{"compound": "LiTl2PaS4", "space_group": "P2/m", "method": "r²SCAN+rVV10", "nearest neighbours (Pa–S) [Å]": 2.54, "nearest neighbours (Li–S) [Å]": 2.62, "nearest neighbours (Tl–S) [Å]": 3.16}
{"compound": "NbNi9As2", "space_group": "P4/mmm", "method": "r2SCAN", "nearest neighbours (Ni–As) [Å]": 2.51, "nearest neighbours (Nb–Ni) [Å]": 2.53, "nearest neighbours (Ni–Ni) [Å]": 2.53}